Computed values

crystal  symmetry  system  theory  remark  result
Ti4GaSiC2  P-6m2  -  LDA  -  density of states within about 0.2 eV of the Fermi energy 0.347 states/eV per atom
Y2PSb  P4/mmm  -  HSE06  -  volume per atom 26.3 Å³ per atom
NbIrCo<sub>2</sub>  P4/mmm  -  r²SCAN  -  density of states within about 0.2 eV of the Fermi energy 0.637 states/eV per atom; average band velocity magnitude at E<sub>F</sub> 3.615 10⁵ m/s; ħω_p (directional average) 4.651 eV; intraband plasma frequency ω<sub>p</sub> (E ∥ ab) 4.484 eV; ħω_p,c 4.966 eV; ρ<sub>0λ</sub> averaged over transport directions 10.96 10⁻¹⁶ Ω m²
Zr<sub>4</sub>Rh<sub>4</sub>BiSb<sub>3</sub>  P-43m  -  PBEsol  doubtful  static relative permittivity 23.3
Mg4ZnSe5  I4/m  -  PBEsol  -  elastic stiffness c33 127.1 GPa; elastic stiffness c44 43.14 GPa; ν<sub>VRH</sub> 0.234; longitudinal sound velocity v<sub>l</sub> (polycrystalline) 5.189 km/s; transverse acoustic velocity v<sub>T</sub> in polycrystalline form 3.056 km/s; elastic-constant Debye temperature T<sub>D</sub> 372.3 K
Sn<sub>2</sub>HfTe<sub>6</sub>  C2/m  -  r2SCAN+rVV10  -  density of states within about 0.2 eV of the Fermi energy 0.420 states/eV per atom; polycrystalline shear modulus in the Voigt-Reuss-Hill approximation 11.85 GPa; VRH-averaged elastic modulus E 30.80 GPa; ν<sub>VRH</sub> 0.299
KNa2Au3SbP  R3m  -  r2SCAN+D4  doubtful: it includes the strain energy of another functional's geometry  ΔE<sub>f</sub> -0.47 eV per atom
CuF<sub>3</sub> (copper trifluoride)  R-3c  -  PET-OMAD-S+D3(BJ) (machine-learned potential)  -  lowest zone-center optical phonon frequency (negative if imaginary) 120.9 1/cm
Ta2MoSe4Te2  P3m1  -  PBEsol+DMFT  -  largest long-lived d-shell local moment in the paramagnetic state 0.091 μB; max. instantaneous d moment 1.798 μB; quasiparticle mass renormalisation 1.019
ZnSnCl<sub>6</sub>  R-3  -  PBEsol  -  volume per atom 22.7 Å³ per atom
Sr<sub>2</sub>MnO<sub>2</sub>Cl<sub>2</sub>  I4/mmm  -  LDA  -  density of states within about 0.2 eV of the Fermi energy 0.339 states/eV per atom; spin polarization near the Fermi level -73.54 %; largest atomic spin magnetic moment 3.830 μB
PdAgN<sub>2</sub>  R-3m  -  TM  -  ΔE<sub>f</sub> 1.01 eV per atom
ZrTiV<sub>2</sub>O<sub>8</sub>  P1  -  HSE06  -  volume per atom 10.5 Å³ per atom
MgPb4S4Se  C2/m  -  r²SCAN  -  hole effective mass (harmonic mean over directions) 0.232 m_e
BiNbO<sub>4</sub> (bismuth orthoniobate)  I4<sub>1</sub>/a  -  AM05  -  effective mass of electrons 0.97 m_e
C<sub>5</sub>P<sub>4</sub>  R3c  pressure: 1 GPa  HSE06+D3(BJ)  -  theoretical VBM–CBM gap 3.07 eV
Zr<sub>3</sub>TaN  Pm-3m  lattice fixed to that of Ti<sub>3</sub>TaN  r2SCAN+SOC  -  density of states within about 0.2 eV of the Fermi energy 0.471 states/eV per atom
NaMoAl<sub>2</sub>F<sub>6</sub>  Fm-3m  -  HSE06  -  volume per atom 15.7 Å³ per atom
InRuIrSn  Imm2  -  PBEsol  -  density of states within about 0.4 eV of the Fermi energy 0.585 states/eV per atom; maximum zone-centre vibrational frequency of the computational cell 200.2 1/cm
TiAg<sub>2</sub>  Cmcm  -  PET-OMat-S (machine-learned potential)  not the ground state  ΔE<sub>f</sub> 0.03 eV per atom
InF (indium(I) fluoride)  P4/nmm  -  r2SCAN+rVV10+SOC  -  volume per atom 18.7 Å³ per atom
Co<sub>4</sub>NiAu  P4/mmm  -  PBEsol  -  ΔE<sub>f</sub> 0.13 eV per atom
CaMgGa<sub>3</sub>  I-4m2  -  vdW-DF3-opt1  -  density of states within about 0.2 eV of the Fermi energy 0.246 states/eV per atom
NaCuZnSnSe<sub>4</sub>  I-4  -  vdW-DF-C09  -  volume per atom 26.1 Å³ per atom
AgF<sub>3</sub> (silver(III) fluoride)  P6<sub>3</sub>22  lattice fixed to that of CuF<sub>3</sub>  MACE-MPA-0 (machine-learned potential)  without LO-TO splitting  highest-frequency Γ mode without LO–TO splitting 511 1/cm
ZrTi<sub>2</sub>O<sub>6</sub>  Cm  pressure: 2.5 GPa  PBEsol  without LO-TO splitting  highest-frequency Γ mode without LO–TO splitting 802 1/cm
CaYZn<sub>2</sub>  Fm-3m  -  r²SCAN  -  EPC constant λ 0.509; electron mean free path at 300 K 5.258 nm
Ti<sub>2</sub>Ge<sub>5</sub>C<sub>7</sub>  R3m  -  HSE06  -  theoretical E<sub>g</sub>^dir 2.281 eV
ScInWO<sub>6</sub>  P-31c  -  HSE06  -  volume per atom 11.9 Å³ per atom
HfPdCoSi<sub>2</sub>  I-4m2  -  PBEsol  -  volume per atom 14.2 Å³ per atom
ZrIn<sub>2</sub>Zn  I4/mmm  -  PBEsol  -  elastic-constant Debye temperature T<sub>D</sub> 314.8 K
NbFe<sub>2</sub>  I4/mmm  -  PBEsol  -  volume per atom 13.1 Å³ per atom